According to optB88-vdW//rev-vdW-DF2, the reaction Ru(cymene)(chd)* + O* → Ru(cyclo[CH2CHCHCHCHCH])(cymene)* + OH* on Ru(10-15) precovered with 5.9 O per nm² (1.69 nm² cell, chd: 1,3-cyclohexadiene, cymene: p-cymene) (remark: the same calculation in rev-vdW-DF2 missed its lab check on clean surfaces' barriers; the layer rearranges into a higher form than its reference, and a lower one may exist; an adsorbate's ring lies on the surface, and has nearly left its metal; an adsorbed state may be short-lived; it may split as it lands; the barrier may be far too high, as the path may not begin at the reactant's lowest pose; the search may have missed a lower arrangement of the layer) has an ETS − EIS, with the reactants adsorbed separately as the initial state of 1.59 eV.

At the r2SCAN+rVV10//rev-vdW-DF2 level, the reaction cyclo[CCCH2CH2CCCH2CH]* + O* → cyclo[CCCH2CH2CCCHCH]* + OH* on Ir(100) (remark: the same calculation in rev-vdW-DF2 missed its lab check) shows an ETS − EIS, with the reactants adsorbed separately as the initial state of 1.04 eV.